Compound, Case, Theory, Remark, Result
α-cristobalite SiO2(101) with 4.9 Q3 silanols (single Si-OH) per nm², "reaction Cr(CO)6 → Cr(CO)5* + CO (neutral ligand's displacement), 1.63 nm² cell", RPBE//r²SCAN+rVV10, not checked against measurements, "activation barrier from the adsorbed state 1.71 eV; ETS − E(separated reactants) 1.99 eV; Eb,rev referenced to the adsorbed products 0.64 eV; overall kinetic barrier for reaction and desorption (largest cumulative climb between any state and a later one) 1.99 eV"
amorphous Si3N4 with 4.3 NH2 and 4.3 NH per nm², "etch step (*N)3SiF + HCl(g) → (*N)2SiClF + *NH (HCl breaking the Si-N back bond), at the Si that starts bonded to F at 1.61, N at 1.74, N at 1.74 and N at 1.75 Å, whose 1.74 Å bond breaks, 1.16 nm² cell", rev-vdW-DF2//r²SCAN+rVV10, "r2SCAN+rVV10 missed its lab check on barriers; a higher saddle may lie on the way; a proton is already shared or passed in the adsorbed state; its edge-sharing tetrahedra may be unusually reactive; one patch of a glass that a learned potential made; one site of one small amorphous model; the saddle covers only a later part of the step; the surface is metastable, as it has a lower form", energy barrier from the adsorbed reactants to the transition state 2.19 eV
"Ge(100)(2×1)-I, one I atop each dimer atom", "etch step (*Ge)2(*GeI)GeI + I(g) → (*Ge)2GeI2 + *GeI• (I• breaking the Ge-Ge dimer bond), 1.28 nm² cell", HSE06-D3(BJ)//r²SCAN+rVV10, this method missed its lab check on barriers; a barrierless path may exist; its electronic state is in doubt; semilocal DFT tends to lower or remove radicals' barriers, intrinsic activation energy (relative to the adsorbed reactant) 0.90 eV; overall energy barrier (largest energy rise from any state to any later state) 0.90 eV
amorphous TiO2, "reaction Ti-O + H2S → Ti-SH + H-O of one molecule with one Ti-O bond, at one 1.88 Å bond picked for a low transition state, with the attacked Ti bonded to 6 O, and the leaving O to 3 Ti at angles of 94° and 131° to the bond", r²SCAN on r²SCAN+rVV10 geometries, "barely checked against measurements; a learned potential made the glass; other bonds change too; probably about 0.2 eV too low, to judge by coupled cluster on molecules; the search is unsure in glasses with a metal; the attacked bond doesn't fully break; a higher saddle may lie on the way", activation barrier ΔE‡ referenced to the molecule's most stable precursor state at the bond 0.51 eV
2×1-reconstructed Si(100) with each dimer atom terminated by one H, "reaction Si-H* + Cu(acac)2 → Si-Cu(acac)* + Hacac (ligand exchange on a hydrogen-ended surface), 1.18 nm² cell", rev-vdW-DF2//r²SCAN+rVV10, not checked against measurements; crowded by its periodic images, "activation barrier from the adsorbed state 1.09 eV; ETS − E(separated reactants) 0.42 eV; Eb,rev referenced to the adsorbed products 0.90 eV; overall kinetic barrier for reaction and desorption (largest cumulative climb between any state and a later one) 1.09 eV"
amorphous HfO2 (6.7 F nm⁻²), "ligand transfer F* + CCl4 → Cl* + CFCl3, which hands Cl to a top Hf atom (originally bonded to 5 F and 1 O), 1.19 nm² cell", rev-vdW-DF2//r²SCAN+rVV10, "r2SCAN+rVV10 missed its lab check on barriers; its electronic state is in doubt; one patch of a glass that a learned potential made; the barrier may be largely the molecule's release from another site; the saddle may be that of another motion; the surface is metastable, as it has a lower form", "intrinsic activation energy (relative to the adsorbed reactant) 1.31 eV; ETS − E_separated reactants 0.71 eV; reverse barrier height referenced to the adsorbed products 1.17 eV; overall barrier height with desorption, max(Ej − Ei) for state j after state i 1.31 eV"
F-terminated α-Al2O3(0001) (10.2 F/nm²), "ligand transfer F* + SiCl(CH3)3 → Cl* + SiF(CH3)3, which hands Cl to a top Al atom (originally bonded to 2 O and 2 F), 1.37 nm² cell", RPBE//r²SCAN+rVV10, r2SCAN+rVV10 missed its lab check on barriers; the starting site has a lower form, intrinsic activation energy (relative to the adsorbed reactant) 0.47 eV; ETS − E_separated reactants 0.64 eV; reverse barrier height referenced to the adsorbed products 0.56 eV
amorphous Hf2Si2O5N2, "reaction Hf-O + HBr → Hf-Br + H-O of one molecule with one Hf-O bond, at the bond with the lowest transition state found", PBE0-D3(BJ) on r²SCAN+rVV10 geometries, "barely checked against measurements; a learned potential made the glass; probably about 0.2 eV too low, to judge by coupled cluster on molecules; the search is unsure in glasses with a metal; the molecule may have easier ways to react; the attacked bond doesn't fully break", activation barrier ΔE‡ referenced to the molecule's most stable precursor state at the bond 0.14 eV
bare InAs(110) surface, "reaction ZnEt2 → ZnEt* + Et* (dissociative adsorption), 1.57 nm² cell", ωB97M-V//r²SCAN+rVV10, r2SCAN+rVV10 missed its lab check on barriers, "activation barrier from the adsorbed state 0.34 eV; ETS − E(separated reactants) -0.68 eV; ΔE‡_rev 0.59 eV; overall activation energy, largest rise from any state to a later one 0.34 eV"